formula, symmetry, system, experimental value, functional, remark, result
HfNb4C2N3, R3m, -, -, PET-OMat-S (machine-learned potential), -, lowest zone-center optical phonon frequency (negative if imaginary) 81.80 cm^-1
ScSr2TaO6, Pmm2, +0.5% uniaxial strain along [100], -, DFT-PBE, -, unit cell dimension a 4.087 angstrom; b lattice parameter 8.218 angstrom; c 4.071 angstrom; density 6.037 g/cm^3; ⟨d_NN⟩ 2.139 angstrom; minimum first-shell distance around Ta 1.957 angstrom
Mn3SnN, R-3m, -, "Mn3SnN (perovskite, Pm-3m): saturation moment per atom 0.396 μB (ferromagnetic, per Mn atom)", WC, -, net magnetization 0.00 μ_B/atom
ScAl2BN4, Pm, -, -, DFT-PBE, -, hole effective mass m_h* harmonically averaged over directions 2.422 m_0
Zn6CN2Te, Pmn21, +3.6% (100) biaxial strain, -, DFT-PBE, -, maximum first-shell bond length around zinc 2.064 angstrom; out-of-plane strain ε_⊥ for the (100) orientation -3.018 %
rhombohedral BaTiO3, -, +2% (0001) biaxial strain, unstrained BaTiO3 (P4mm): band gap 3.05 eV (approximate value), GW (G0W0@PBEsol), -, calculated energy band gap 4.46 eV
MgCdZn2O4, P3m1, -, -, DFT-r2SCAN, -, atomic volume 12.9 Å³ per atom
Y5AlN6, P-6m2, -, -, PET-MAD-S 1.6+D3(BJ) (machine-learned potential), -, formation energy per atom -1.75 eV/atom
TaNb2C3, Immm, -, -, DFT-PBE, -, electronic DOS in a window of about ±0.2 eV centered on the Fermi energy 0.341 states/eV per atom
TaS2, -, "two-dimensional crystal, biaxial in-plane strain ε = +1.5%", -, DFT-r2SCAN, -, WF 5.16 eV
ZrS2, P21/c, "+1.5% [001] uniaxial strain, lateral dimensions fixed", -, GFN1-xTB (tight binding), doubtful, average electron effective mass 3.48 m_0
InGaAlP3, P3m1, +1% biaxial strain in the (0001) plane, -, DFT-PBEsol, -, lowest zone-center optical phonon frequency (negative if imaginary) 57.97 cm^-1
ReSTe, P-6m2, -, -, PBE+rVV10L, -, N(E_F) 0.797 states/eV per atom; spin polarisation near the Fermi level 12.73 %; largest local magnetic moment (spin contribution) 0.345 μB
SnGe4Te5, I4/mmm, -, -, DFT-PBE, -, density 6.112 g/cm^3; ⟨d_NN⟩ 2.978 angstrom; unit cell dimension a 4.319 angstrom; c 30.50 angstrom; average Te-site bond length (6 nearest neighbors) 3.053 angstrom
CsFeSiO4, Pna21, -, -, PBE+U, -, largest local magnetic moment (spin contribution) 4.250 μB
YSc2InN4, P2/m, +2.4% (001) biaxial strain, -, PET-OMAD-S (machine-learned potential), -, atomic volume 12.7 Å³ per atom